DFT results

Crystal; Space group; System; Theory; Result
tetragonal AgZn₂BO₄; I-42m; -; r2SCAN; "density 6.27 g/cm³; energy above competing phases 45 meV/atom; cohesive energy 4.56 eV/atom"
Ti2Ta2O9; C2/m; -; HSE06; formation energy -3.05 eV/atom
trigonal KAl₃SnP₄; P3m1; -; r²SCAN+rVV10; theoretical band gap 1.18 eV
hexagonal PbPo (lead polonide); P6₃/mmc; -; r²SCAN+rVV10; net magnetic moment 0.00 μB/atom
orthorhombic TiMoN₂; Pmmn; -; PBEsol; formation energy -1.22 eV/atom
orthorhombic CaAlO(BO₃); Ccc2; -; HSEsol; formation energy -3.08 eV/atom
hexagonal YbHg₂; P6/mmm; -; anisotropic Eliashberg theory in r²SCAN; superconducting temperature by anisotropic Eliashberg theory in r2SCAN 0.0 K
orthorhombic Sc₄N₃; Cmmm; spin-orbit: if heavy; r2SCAN; resistivity at 300 K of a square wire 8 nm wide in r2SCAN, with any correction for spin-orbit coupling 32.1 μΩ cm